r²SCAN+rVV10 predicts that an F atom (bonded to Ir of the surface; one of 2 alike) of reacted XeF2 (split into Xe (on Ir) and 2 × F (on Ir)) on Ir(111) with one fcc-bound O atom per four top-layer Ir atoms (2×2 periodicity) (surface concentration Γ = 0.98 nm⁻²) (remark: other products may be lower) has a bond length F-Ir (to the surface) of 1.94 Å and a height above the adsorbate-free surface's top heavy atom of 0.7 Å.